Calculated properties

Al(CH3) adlayer on the Al/Cu-terminated (001) surface of η2-CuAl (axis setting b < c < a), 1.23 nm² surface supercell
functional: rev-vdW-DF2
remark: not checked against measurements; the surface itself rearranges; at best metastable in rev-vdW-DF2
average formation energy per adsorbate at a coverage of 11.4 nm⁻², relative to bulk Al and gas-phase CH4 and H2: 0.69 eV

atomic Si adlayer on Rh(100), 1.16 nm² surface supercell
functional: optB88-vdW//rev-vdW-DF2
mean reaction energy per adsorbate for forming the adlayer from SiH4(g) and H2(g), at 0.9 nm⁻²: -2.12 eV
mean reaction energy per adsorbate for forming the adlayer from SiH4(g) and H2(g), at 2.6 nm⁻²: -2.10 eV
mean reaction energy per adsorbate for forming the adlayer from SiH4(g) and H2(g), at 5.2 nm⁻²: -2.03 eV
mean reaction energy per adsorbate for forming the adlayer from SiH4(g) and H2(g), at 7.7 nm⁻²: -1.82 eV
mean reaction energy per adsorbate for forming the adlayer from SiH4(g) and H2(g), at 13.8 nm⁻²: -1.16 eV
mean reaction energy per adsorbate for forming the adlayer from SiH4(g) and H2(g), at 17.2 nm⁻²: -0.94 eV

adlayer of dmap on Ni/Si-terminated NiSi(010) (axes b < a < c), 1.16 nm² cell, dmap: 1-dimethylamino-2-propoxide
functional: RPBE//rev-vdW-DF2
remark: not checked against measurements; a wider cell binds a lone adsorbate more strongly
adlayer formation energy per adsorbate at 0.9 nm⁻², from CH4(g), H2O(g), NH3(g) and H2(g): 5.02 eV

layer of adsorbed CH3CH(CH2)CH3 on the Al/Cu-terminated (101) facet of θ-CuAl2, 1.41 nm² surface supercell
functional: r²SCAN+rVV10//rev-vdW-DF2
remark: not checked against measurements; the surface itself rearranges; at best metastable in rev-vdW-DF2; may be far too high, as forms that rebuild the surface were set aside
mean reaction energy per adsorbate for forming the adlayer from CH4(g) and H2(g), at 6.4 nm⁻²: 3.28 eV

an adlayer of NH on Al-terminated D023-ZrAl3(110), 1.47 nm² cell
functional: optB88-vdW//rev-vdW-DF2
remark: not checked against measurements; the surface itself rearranges; at best metastable in rev-vdW-DF2
mean reaction energy per adsorbate for forming the adlayer from NH3(g) and H2(g), at 16.3 nm⁻²: -0.73 eV

adsorbed layer of N(CH3)2 on Al-terminated Ni2Al3(10-11), 1.21 nm² surface supercell
functional: optB88-vdW//rev-vdW-DF2
remark: not checked against measurements; the surface itself rearranges; may be far too high, as forms that rebuild the surface were set aside
integral formation energy per adsorbate at 6.6 nm⁻² coverage, vs. CH4(g), NH3(g) and H2(g): 1.62 eV

an adlayer of CN on Ir(100), 1.19 nm² cell
functional: RPBE//rev-vdW-DF2
integral formation energy per adsorbate at 0.8 nm⁻² coverage, vs. CH4(g), NH3(g) and H2(g): 2.25 eV
integral formation energy per adsorbate at 3.4 nm⁻² coverage, vs. CH4(g), NH3(g) and H2(g): 2.29 eV
integral formation energy per adsorbate at 5.0 nm⁻² coverage, vs. CH4(g), NH3(g) and H2(g): 2.42 eV
integral formation energy per adsorbate at 6.7 nm⁻² coverage, vs. CH4(g), NH3(g) and H2(g): 2.60 eV
integral formation energy per adsorbate at 7.6 nm⁻² coverage, vs. CH4(g), NH3(g) and H2(g): 2.74 eV
integral formation energy per adsorbate at 8.4 nm⁻² coverage, vs. CH4(g), NH3(g) and H2(g): 2.85 eV

an adlayer of atomic Ni on Al-terminated NiAl(100), 1.0 nm² cell
functional: RPBE//rev-vdW-DF2
remark: not checked against measurements; the program warned about an electronic state
mean formation energy per adsorbate at 4.0 per nm², against Ni(s): -0.52 eV
mean formation energy per adsorbate at 6.0 per nm², against Ni(s): -0.49 eV
mean formation energy per adsorbate at 8.0 per nm², against Ni(s): -0.45 eV
mean formation energy per adsorbate at 20.1 per nm², against Ni(s): -0.13 eV